Computed values

Q: What does HSE06 give for an O vacancy near the SiO₂/4H-SiC(1-100) interface (1.2 Å from interface 2 in a-SiO₂, coordinated by 2 Si) (remark: one site in one model; a metastable level; this method missed its lab check)?
A: The vertical level above valence band of 4H-SiC (charge +2 to +1) is 1.82 eV, the relaxation energy after the vertical transition (charge +2 to +1) is 1.60 eV and the mass-weighted displacement ΔQ between the charge states (+2/+1) is 3.9 amu^½ Å.

Task: estimate the PBEsol result for randomly placed Mo vacancies in MoSi2 (I4/mmm) (3.2 per 100 lattice sites, or 10% of the Mo sites).
Answer: density of states at the Fermi level 0.088 states/(eV atom)